First-principles data

Within r2SCAN, BeSnGe2P4 (space group I-4, no. 82) is found to have an average volume per atom of 20.7 A^3/atom.
Within PBEsol, Ta2Ge (space group I4/mmm, no. 139) is found to have a formation energy of -0.21 eV atom⁻¹.
Within HSE06, Zn2Hg2S3Te (space group Pmmm) is found to have a computed bandgap of 0.00 eV.
manganese(II) oxide (space group Cm, no. 8) (at 4 GPa) was studied in BLYP, where its largest on-site spin moment equals 4.090 Bohr magnetons. When MnO (Fm-3m) at ambient pressure is measured, the ordered moment is 4.79 μB (for Mn).
Within HSE06, tin monosulfide (space group P21/m, no. 11) (-1.5% biaxial strain parallel to (010)) is found to have a maximum first-shell bond length around sulfur of 3.261 angstrom and a (010) out-of-plane strain of 0.708 %.
Within r2SCAN+D3(BJ), As4Se2S3 (space group C2/c, no. 15) is found to have a formation energy of -0.09 eV atom⁻¹.
SnZr3S4Se4 (space group P3m1) was studied in r2SCAN+D3(BJ), where its average volume per atom equals 24.5 A^3/atom.
Within r2SCAN, LaAu (space group Pnma, no. 62) is found to have a B0 of 72 GPa.
Within rev-vdW-DF2, HgF (space group I4/mmm) (at 0.5 GPa) is found to have a minimum optical phonon frequency ω_min at the Γ point (imaginary modes negative) of 43.66 1/cm.
cobalt phosphosulfide (space group Pca21, no. 29) was studied in mBJ (remark: doubtful), where its orientationally averaged effective hole mass (harmonic average) equals 0.492 m0.
Within PBEsol, LiHg2AlSe4 (space group I-4, no. 82) is found to have a C13 of 36.93 GPa, a C33 of 57.37 GPa, a C44 of 20.06 GPa, a Poisson's ratio νH in the Hill approximation of 0.341, a polycrystalline P-wave velocity of 3.257 km/s and a transverse elastic wave velocity in the polycrystal of 1.600 km/s.
ordered Sn0.5Ge0.5Pb2 (space group Cm, no. 8) (at 2 GPa) was studied in OFR2, where its average DOS within approximately ±0.2 eV of the Fermi level equals 0.197 states/eV per atom.